crystal  space group  method  result
LaCo<sub>3</sub>  R-3m  r²SCAN  interband part of Im ε(ω) at a photon energy of 0.5 eV 71; interband part of Im ε(ω) at a photon energy of 0.75 eV 35; interband part of Im ε(ω) at a photon energy of 1 eV 25; interband part of Im ε(ω) at a photon energy of 1.25 eV 19; interband part of Im ε(ω) at a photon energy of 1.5 eV 20; interband part of Im ε(ω) at a photon energy of 2 eV 24
MgRh<sub>6</sub>SiP<sub>3</sub>  P-6m2  r²SCAN  interband part of Im ε(ω) at a photon energy of 3 eV 17; interband part of Im ε(ω) at a photon energy of 5 eV 9.7
SrCoP  P4/nmm  r2SCAN+rVV10  interband part of Im ε(ω) at a photon energy of 0.5 eV 32; interband part of Im ε(ω) at a photon energy of 0.75 eV 39; interband part of Im ε(ω) at a photon energy of 1 eV 36; interband part of Im ε(ω) at a photon energy of 1.25 eV 19; interband part of Im ε(ω) at a photon energy of 1.5 eV 12; interband part of Im ε(ω) at a photon energy of 2 eV 8.9
Pd<sub>8</sub>Cu<sub>2</sub>In  C2/m  r²SCAN  interband part of Im ε(ω) at a photon energy of 0.5 eV 80; interband part of Im ε(ω) at a photon energy of 0.75 eV 64; interband part of Im ε(ω) at a photon energy of 1 eV 48; interband part of Im ε(ω) at a photon energy of 1.25 eV 35; interband part of Im ε(ω) at a photon energy of 1.5 eV 27; interband part of Im ε(ω) at a photon energy of 2 eV 18
Sr<sub>3</sub>Ir<sub>3</sub>Ga<sub>8</sub>  Immm  r²SCAN  interband part of Im ε(ω) at a photon energy of 3 eV 12; interband part of Im ε(ω) at a photon energy of 5 eV 6.9
YCu4Ga8  I4/mmm  r²SCAN  interband part of Im ε(ω) at a photon energy of 0.5 eV 108; interband part of Im ε(ω) at a photon energy of 0.75 eV 63; interband part of Im ε(ω) at a photon energy of 1 eV 54; interband part of Im ε(ω) at a photon energy of 1.25 eV 51; interband part of Im ε(ω) at a photon energy of 1.5 eV 55; interband part of Im ε(ω) at a photon energy of 2 eV 37
Sr<sub>2</sub>Zn<sub>3</sub>In<sub>4</sub>Ga  P-4m2  r²SCAN  interband part of Im ε(ω) at a photon energy of 3 eV 16; interband part of Im ε(ω) at a photon energy of 5 eV 4.2
Fe3Ni2  P4/mmm  r²SCAN  interband part of Im ε(ω) at a photon energy of 0.5 eV 33; interband part of Im ε(ω) at a photon energy of 0.75 eV 9.8; interband part of Im ε(ω) at a photon energy of 1 eV 12; interband part of Im ε(ω) at a photon energy of 1.25 eV 18; interband part of Im ε(ω) at a photon energy of 1.5 eV 25; interband part of Im ε(ω) at a photon energy of 2 eV 27